First-principles data

Ta4C3N in #221 by DFT (r2SCAN) => net magnetic moment 0.00 μB/atom